1. titanium carbide (Ti3C) in Immm, dilute-limit As incorporation: r2SCAN E_sol(As) -0.40 eV, solution energy of As at the solubility limit 2.55 eV, relaxation volume of the As solute 14.9 Å³
2. Ga2Si2O7 in P2_1/c: G₀W₀@r²SCAN (with r²SCAN's spin-orbit coupling added) computed minimum direct band gap (G0W0+SOC) 7.20 eV, computed energy of the minimum direct gap above Eg in G₀W₀ with SO coupling 0.10 eV
3. intermetallic Mg2PdCd2 in I4/mmm: r2SCAN compression modulus 65 GPa
4. ZrCoGa2 in I4mm, (101) surface: r2SCAN specific surface energy 1.87 J/m²
5. rubidium cadmium arsenide (RbCd4As3) in R-3m, (10-14)-oriented surface: RPBE (remark: relaxed again to a volume 9% larger than its try's) RPBE adsorption energy of H 0.33 eV, RPBE adsorption energy of O 0.82 eV, ΔE_H* − ΔE_O* (RPBE) -0.49 eV
6. DyZrN2 in R-3m: r2SCAN enthalpy of formation -2.00 eV/atom
7. La4Te2Cl3 in P-3m1: r²SCAN+rVV10 calculated density 5.59 g/cm^3, E_hull (compound itself excluded from the hull) 81 meV per atom, atomization energy per atom 4.90 eV/atom, density of states at the Fermi level 0.67 per eV per atom
8. TeSO4 in Cc: r²SCAN+rVV10 atomic volume 14.4 Å³ per atom
9. barium ruthenium oxide (Ba3Ru2O9) in R-3m, (01-15)-oriented surface: r2SCAN specific surface energy 0.53 J/m²
10. bismuth gallium oxide (Bi15GaO24) in P1: r²SCANh magnetization M 0.00 μB per atom
11. mercury beryllium selenide (Hg4BeSe5) in I-4, Cd at an interstitial site: the study of a defect (r²SCAN+rVV10, against HSE06's band edges) defect formation energy for a midgap Fermi level, minimized over the allowed atomic chemical potentials 0.79 eV, midgap interstitial formation energy E_form relative to the elemental phase -0.16 eV
12. Gd7MnSc8O16 in R-3m: r2SCAN atomic volume 17.1 Å³ per atom
13. hafnium manganese germanide (HfMn6Ge6) in P6/mmm: r2SCAN magnetization M 0.00 μB per atom
14. orthorhombic barium cerium oxide in Pnma: r2SCAN elongation of the equilibrium crystal shape 1.01, flatness of the equilibrium crystal habit 1.02, largest {hkl} Wulff area fraction 43 %, area-averaged γ of the equilibrium crystal shape (ECS) 0.868 J/m², formation energy ΔEf for a 5 nm crystallite -3.308 eV/atom, Wulff crystal sphericity 0.93
15. barium chromium molybdenum oxide (Ba24Cr7MoO48) in Cm: r2SCAN magnetization M 0.00 μB per atom
16. intermetallic Sc3Co2In4 in P-6: r2SCAN (remark: the magnetic order is undecided) magnetization M 0.07 μB per atom